Computed values

r2SCAN+rVV10 with HSE06 band edges run on V3B4(001) contact to barium iodide (100) (remark: this method failed a lab check: a barrier's change between two metals on one substrate) finished: electron barrier = 0.905 eV, hole barrier = 2.99 eV
r2SCAN+rVV10 run on film of tungsten disulfide (0001) on aluminum arsenide (110) finished: work of separation = 0.245 J/m², shortest distance across = 3.47 Å, interface dipole = 0.0543 eV